DFT results

Task: estimate the r2SCAN+rVV10//rev-vdW-DF2 result for the reaction Mo(CO)4* → Mo(CO)3* + CO* on Mo(110) (remark: the same calculation in rev-vdW-DF2 missed its lab check).
Answer: activation energy from the adsorbed reactant 0.25 eV

Q: What does r2SCAN+rVV10//rev-vdW-DF2 give for the reaction Ru(tmm)* → Ru(CH2C(CH)CH2)* + H* on Ru(0001) (tmm: trimethylenemethane) (remark: the same calculation in rev-vdW-DF2 missed its lab check)?
A: The activation energy from the adsorbed reactant is 0.48 eV.

Q: What does RPBE//rev-vdW-DF2 give for the elementary step SiHCl3* + * → SiHCl2* + Cl* on Rh(211) (remark: it probably has a faster way to split; the saddle is mainly another motion than the bond's breaking; further bonds break past the saddle; the reactant is unbound in this method, so this means little)?
A: The activation energy from the adsorbed reactant is 0.27 eV.